DFT results

Within r2SCAN, Al substituting for Ti at the (131) twin boundary in C54 TiSi2 (substituting for Ti 0.4 Å from the boundary plane, one solute atom per 0.73 nm², with a the shortest axis and c the longest) (remark: not checked against measurements) is found to have a bulk-to-segregation-site energy difference for the solute, substitutional in bulk TiSi2 as reference (negative = exothermic segregation) of -0.15 eV.